First-principles data

When Cu₃YLa₂O₆ (No. 12) is calculated with N12 (remark: doubtful: it includes the strain energy of another functional's geometry), the E_mix (ref. LaCuO₂ and YCuO₂, both R-3m) is 8.677 meV/atom.